Simulation summary

According to rev-vdW-DF2, an Y_Ca center in orthorhombic AgCaGe₂ (Pnma, #62) (1 in 8) has a density of states within about 0.4 eV of the Fermi level of 0.273 states/eV per atom.